Compound  Symmetry  Case  Method  Remark  Result
bare monoclinic HfO2(-111)  -  ordered monolayer of the phosphonic acid C12H27O3P (R-PO(OH)2 → RPO3H* + H*, R = dodecyl, H* on a surface anion), 2.29 molecules per nm², 1 per cell  BEEF-vdW on rev-vdW-DF2 geometries  this kind of calculation missed its lab check; such changes were mostly too negative; protons moved, so the layer isn't quite the equation's product  ΔΦ (vacuum level shift, no band bending) -1.20 eV
CH₂CHCH adsorbate on Mo(110)  -  -  rev-vdW-DF2  this method missed its lab check  formation energy ΔEf with respect to gaseous CH₄ and H₂ 1.44 eV
4H-SiC  P63mc  Pt on Si's site, 4H polytype, hexagonal (h) Si site, charge -1, 3 unpaired electrons  r²SCAN  -  distance between Pt and its 3 nearest C neighbours 2.08 Å; radial force constant kr between Pt and each of its 3 nearest C neighbours 8.5 eV/Å²; Pt–C distance (4th nearest C atom) 2.10 Å; bond-stretching force constant k between Pt and its 4th closest C atom 8.2 eV/Å²
CH2CHC adsorbed on Rh(111)  -  -  r2SCAN+rVV10//rev-vdW-DF2  the same calculation in rev-vdW-DF2 missed its lab check; the slab's lower magnetic state isn't used  formation energy ΔEf with respect to gaseous CH₄ and H₂ 2.78 eV
bare C54-TiSi2(001)  -  etch step ClF3(g) → ClF (near the surface, with no covalent bond to it) + F (on 1 Si and 1 Ti) + F (on 1 Ti) (ClF3 breaking its Cl-F bond), 1.57 nm² cell  rev-vdW-DF2//r2SCAN+rVV10  not checked against measurements; the surface is metastable, as it has a lower form  reaction energy ΔEr from the isolated reactants to the product -7.40 eV
amorphous InGaZnO4 of low density (4.75 g/cm³)  -  Ga atom (bonded to 4 O; 3.39 Å from the defect) at interstitial H (charge +1; as a hydroxyl; nearest metals Zn at 2.4 Å, Ga at 2.5 Å, Ga at 2.6 Å, In at 2.8 Å and In at 3.0 Å)  r²SCAN  such values missed their lab check; a learned potential made the glass; includes a lasting rearrangement of the glass  quadrupole interaction constant C_Q of the ⁷¹Ga nucleus 13.7 MHz; asymmetry parameter of the nuclear quadrupole interaction 0.74
trifluoroacetylacetone (enol) adsorbed on amorphous SiO2 with 4.1 OH per nm²  -  adsorbed without dissociation, 0.69/nm²  r2SCAN+rVV10  one small patch, and a learned potential made the glass; the surface is metastable, as it has a lower form  shortest hydrogen bond donated by surface O-H groups, H···O distance 1.82 Å
SnS-structured monolayer SnSe  -  ε_biaxial = -2%, homogeneous +P to −P switching, clamped cell  r²SCAN  not checked against measurements  switching barrier Eb 77.76 meV per 4-atom cell